Simulation summary

| crystal | space group | method | result |
|---|---|---|---|
| GePdSe | Pca2₁, no. 29 | r²SCAN | Bader partial charge averaged over Pd sites -0.18 e; Bader partial charge averaged over Ge sites 0.62 e; Bader partial charge averaged over Se sites -0.44 e |
| Ga₃Ir₂Ru | Cmmm, no. 65 | r²SCAN | stiffness matrix element C11 377 GPa; stiffness matrix element C12 185 GPa; stiffness matrix element C13 167 GPa; stiffness matrix element C22 376 GPa; stiffness matrix element C23 166 GPa; stiffness matrix element C33 395 GPa |
| Br₈Fe₂NaTl | C2/m, no. 12 | HSE | computed direct gap E_g^dir 2.85 eV; computed electronic band gap E_g with SOC included 2.74 eV |
| Ba₂O₆PbW | C2/m, no. 12 | r²SCAN | average electron effective mass 0.69 m₀ |